First-principles data

CaCoPt2Si2 (Cmmm) by r2SCAN meta-GGA -> bulk modulus 169 GPa
Sc3Ni2Si3 (Cmcm) by DFT (PBEsol) -> bulk modulus 133 GPa
Ca2CoNbO6 (P21/c) by r²SCAN+U -> bulk modulus 192 GPa
CaCo2Si3 (I4/mmm) by r²SCAN+rVV10 -> bulk modulus 128 GPa
ordered GaSb0.125As0.875 (F-43m) by r2SCAN meta-GGA -> bulk modulus 69 GPa
CsI2 (I4/mmm) by r²SCAN+rVV10 -> bulk modulus 9 GPa
Ca4Cu3Al (Pmm2) by r2SCAN meta-GGA -> bulk modulus 38 GPa
LaMg2PN4 (I-42m) by r2SCAN meta-GGA -> bulk modulus 149 GPa
ZrB (Cmcm) by DFT (PBEsol) -> bulk modulus 177 GPa
HgSnAs2 (P-4m2) by r²SCAN+rVV10 -> bulk modulus 57 GPa
La9Co2Pb3 (P-3m1) by r2SCAN meta-GGA -> bulk modulus 40 GPa
CoSc8Al7F48 (R-3) by r2SCAN meta-GGA -> bulk modulus 21 GPa
Ta3V7Si6 (Cm) by DFT (PBEsol) -> bulk modulus 213 GPa
La7Ta3W4O30 (R3) by r²SCAN+rVV10 -> bulk modulus 123 GPa
K4HfSe4 (P42/nmc) by r²SCAN+rVV10 -> bulk modulus 21 GPa
CuCr2S4 (Fd-3m) by r2SCAN meta-GGA -> bulk modulus 97 GPa
Y2Bi2O (C2/m) by r²SCAN+rVV10 -> bulk modulus 58 GPa
Mg7Ag2 (P-3m1) by r2SCAN meta-GGA -> bulk modulus 49 GPa
CuIn3Sb2Te2 (Cm) by r²SCAN+rVV10 -> bulk modulus 47 GPa
Nb3Ni3Ga2 (Cmcm) by r2SCAN meta-GGA -> bulk modulus 187 GPa
AgCuSnTe3 (P21/m) by r²SCAN+rVV10 -> bulk modulus 41 GPa
LiInTeSe (Cc) by r²SCAN+rVV10 -> bulk modulus 31 GPa
ZrMoAl6 (P4/mmm) by r2SCAN meta-GGA -> bulk modulus 128 GPa
SrNi4Sn2 (I4/mcm) by DFT (PBEsol) -> bulk modulus 116 GPa